{"formula": "HfGeSi4N8", "sg": "Pm", "xc": "GFN1-xTB (tight binding)", "direction-averaged hole mass m_h (harmonic mean) [m_0]": 2.817, "polycrystalline shear modulus in the Voigt-Reuss-Hill approximation [GPa]": 31.63, "Young's modulus (Voigt–Reuss–Hill average) [GPa]": 88.86, "Poisson's ratio (Hill)": 0.405, "longitudinal sound velocity v_l (polycrystalline) [km/s]": 6.561}